First-principles data

compound	symmetry	functional	remark	result
Li$_2$AgMnCl$_6$	P1	r²SCAN+U	-	formation energy per atom -1.5 eV/atom
BaMoCoP$_2$	I-4m2	DFT-r2SCAN	-	number of electrons in occupied 3p states per P atom 4.0; P 3p-band center vs. E$_F$ (occupied states) -3.95 eV
K2LiCoCl6	P-3m1	r²SCAN+U+rVV10	-	average Bader volume of K 21.7 Å3; average Bader volume of Li 3.3 Å3; average Bader volume of Co 8.6 Å3; average Bader volume of Cl 28.8 Å3
Fe$_{14}$GaGe	Cmmm	DFT-r2SCAN	-	atomic volume 12 Å3/atom
layered LiFeO$_2$	R-3m	r²SCAN+U shifted to the HSE06 gap	-	direct optical absorption onset E$_{onset}$ at 1 μm⁻¹ 3.80 eV; computed absorption onset energy minus bandgap 1.01 eV; direct optical absorption onset E$_{onset}$ at 10 μm⁻¹ 3.88 eV; α$_{dir}$(589 nm) 0.00 per μm; ideal solar cell efficiency for a 0.5 μm thick absorber with direct absorption only 1.0 %
NaAg$_5$Br$_6$	C2/m	DFT-HSE06	-	computed smallest valence-to-conduction band separation at the same k-point 2.43 eV; computed energy gap including spin-orbit interaction 2.33 eV
YFeNiSi$_2$	I-4m2	DFT-r2SCAN	-	number of electrons in occupied 4d states per Y atom 2.2; Y 4d-band center vs. E$_F$ (occupied states) -2.80 eV; number of electrons in occupied 3d states per Fe atom 7.0; Fe 3d-band center vs. E$_F$ (occupied states) -2.06 eV; number of electrons in occupied 3d states per Ni atom 8.9; Ni 3d-band center vs. E$_F$ (occupied states) -2.34 eV
Ba2PdCrO6	P-3m1	r²SCAN with spin–orbit coupling	-	m$_L$(Pd) with spins along the c direction 0.012 Bohr magnetons; m$_L$(Cr) with spins along the c direction -0.012 Bohr magnetons; μ$_{orb}$ of Pd (spins ∥ a) 0.001 Bohr magnetons; μ$_{orb}$ of Cr (spins ∥ a) -0.024 Bohr magnetons
Mg$_3$CrAu$_{12}$	P4/mmm	DFT-r2SCAN	metallic, and in good metals electrons carry most of the heat	Pugh's ductility index (B/G) 4.80; speed of sound (longitudinal) 3.32 km/s; S-wave velocity V$_S$ 1.34 km/s; mean acoustic wave velocity 1.52 km/s; Θ$_D$ 175 K; minimum lattice thermal conductivity 0.50 W m-1 K-1
Ba$_2$Eu$_2$BiSbO	I4mm	r²SCAN+rVV10	-	plasma frequency ω$_p$ 0.51 eV; rms band velocity at the Fermi level 2.38 ×10⁵ m/s; ρ$_{0λ}$ product 572 ×10⁻¹⁶ Ω m²; lowest Drude plasma frequency 0.33 eV; ω$_p$,max 0.58 eV; ρλ along the most favorable axis 489 ×10⁻¹⁶ Ω m²
C19H10BrCl3O	P-1	r²SCAN+rVV10	-	number of electrons in occupied 2p states per C atom 2.7; centre of gravity of the occupied C 2p states with respect to the top of the valence band -5.09 eV; number of electrons in occupied 1s states per H atom 0.7; centre of gravity of the occupied H 1s states with respect to the top of the valence band -6.12 eV; number of electrons in occupied 2p states per O atom 4.6; centre of gravity of the occupied O 2p states with respect to the top of the valence band -3.62 eV
Zn$_3$PBr$_2$F	Pm	r²SCAN+rVV10	-	atomic volume 25 Å3/atom
K$_3$Ca$_2$MoO$_6$	C2/m	r²SCAN+U	-	magnitude of the Mo quadrupole coupling constant 3.11 MHz; position of the highest-frequency peak in the molybdenum NQR spectrum 0.926 MHz
Na$_2$CdUCl$_8$	P2/m	r²SCAN+U	-	atomic volume 28 Å3/atom
HfZr$_2$Ni$_4$Bi$_2$Sb$_2$	I-42m	DFT-r2SCAN	-	C$_{11}$ 209 GPa; C$_{12}$ 65.8 GPa; C$_{13}$ 63.3 GPa; C$_{33}$ 200 GPa; C$_{44}$ 56.7 GPa; C$_{66}$ 64.9 GPa
ordered Hg$_{0.5}$Cd$_{0.5}$O	C2/m	DFT-r2SCAN	-	C$_{11}$ 113 GPa; C$_{12}$ 55.1 GPa; C$_{13}$ 85.0 GPa; C$_{22}$ 103 GPa; C$_{23}$ 71.6 GPa; C$_{33}$ 266 GPa